{"formula": "VW", "sg": "R-3m", "xc": "WC", "remark": "doubtful: it includes the strain energy of another functional's geometry", "total-energy difference E − E_Cmmm [meV/atom]": 374.9}
{"formula": "AgCo", "sg": "Pm-3m", "xc": "EAM (force field)", "total-energy difference E − E_Cmmm [meV/atom]": -13.44}
{"formula": "TaW", "sg": "Pm-3m", "xc": "r²SCAN", "remark": "doubtful: it includes the strain energy of another functional's geometry", "total-energy difference E − E_Cmmm [meV/atom]": -39.83}
{"formula": "BiTaO4", "sg": "I41/amd", "xc": "r²SCAN", "remark": "doubtful: it includes the strain energy of another functional's geometry", "total-energy difference E − E_Cmmm [meV/atom]": -1.11}